Nb3TiCN2 (space group No. 71) by PBEsol -> θD^el 652.0 K
WRu2Ni (space group No. 123) by optB86b-vdW -> θD^el 467.2 K
Ba2HfTiRh2Sb4 (space group No. 21) by PBEsol -> θD^el 131.8 K
Pd2AgZn (space group No. 123) by HSE06 -> θD^el 277.5 K
Al4P2AsSb (space group No. 25) by GFN1-xTB (tight binding) -> θD^el 342.2 K
LaAuPd2 (space group No. 160) by PBEsol -> θD^el 174.3 K
Sc4Sb3Se (space group Cmmm) by HISS -> θD^el 345.4 K
BaSr2Mg (space group No. 123) by HSE06 -> θD^el 147.1 K
LiVPd2 (space group No. 123) by PBEsol -> θD^el 361.5 K
Nb2Ti2CN2 (space group Imm2) by PBEsol -> θD^el 685.1 K
LaCuSe2 (space group No. 12) by PBEsol -> θD^el 210.5 K
Sr2PtCu (space group R3m) by PBEsol -> θD^el 148.5 K
In4NPAs2 (space group P3m1) by PBEsol -> θD^el 243.4 K
NaLiCd2I6 (space group No. 8) by PBEsol -> θD^el 104.9 K
ZnIn2SnO6 (space group No. 146) by PBEsol+D3 -> θD^el 430.1 K
FeAsS (space group P21/c), at 3 GPa by PBEsol -> θD^el 623.0 K
CuAl5 (space group P2/m) by PBEsol -> θD^el 394.9 K
GaAl4As5 (space group Imm2) by GFN1-xTB (tight binding) -> θD^el 309.5 K
KRb2Cu3As2 (space group R-3m) by HISS -> θD^el 148.6 K
TiSi3C4 (space group No. 115) by PBEsol -> θD^el 788.0 K
B4NP2As (space group No. 8) by MACE-MPA-0 (machine-learned potential) -> θD^el 776.1 K
ordered ZnS0.8Te0.2 (space group No. 82) by PBEsol -> θD^el 317.3 K
BaMgPdCd (space group R3m) by PBEsol -> θD^el 183.8 K
RbSr2TlI6 (space group No. 146) by PBEsol -> θD^el 89.58 K